Calculations on monoclinic SnPt4Se10 in C2/m (3 GPa) with MVS yield a density of states within about 0.4 eV of the Fermi level of 0.145 states/eV per atom.
Calculations on orthorhombic Sc2GaSb in Cmcm with WC yield a density of states within about 0.2 eV of the Fermi level of 0.513 states/eV per atom.